With PBEsol+U, we obtain for tetragonal ErAu$_{4}$ (I4/m) a calculated band gap of 0.00 eV.
Calculations on a (100)-oriented surface of tetragonal CaTi$_{2}$Ir$_{2}$ (I4/mmm) (film thickness 4.2 Å) with DFT-r2SCAN yield a density of states within about 0.2 eV of the Fermi level of 0.907 states/eV per atom.
Calculations on a neutral S-on-As antisite in KAsS3 (P21) (30-atom cell, from the pure elements) with PET-OMat-S (machine-learned potential) yield a formation energy of 1.08 eV.
Calculations on S substituting for Cl in ReCl2Br2 (Immm) (1 in 12) with PBEsol0 yield a calculated widest gap near the Fermi level of 1.626 eV, a calculated gap between filled and empty levels of 1.626 eV, a net spin moment of the cell of 1 μB and a largest spin moment on one atom of 1.351 μB.
With DFT-r2SCAN, we obtain for a (110)-oriented surface of orthorhombic Ir$_{3}$CoSi$_{2}$ (Pmc2$_{1}$) (film thickness 10.4 Å) a density of states within about 0.2 eV of the Fermi level of 0.485 states/eV per atom, a spin polarisation near the Fermi level of 1.51 % and a largest spin moment on one atom of 1.684 μB.
With DFT-r2SCAN, we obtain for a (10$\bar{1}$1)-oriented surface of rhombohedral Pt$_{2}$PdSi$_{4}$ (R$\bar{3}$m) (film thickness 9.9 Å) a work function of 4.96 eV.
Calculations on a (010)-oriented surface of orthorhombic K$_{2}$PdS$_{2}$ (Cmc2$_{1}$) (film thickness 11.5 Å) with DFT-PBEsol yield an ionization potential of 3.10 eV.
With DFT (LDA), we obtain for the (110) surface of MgPt2Al (P4/mmm) (10.2 Å film) a work function of 4.69 eV.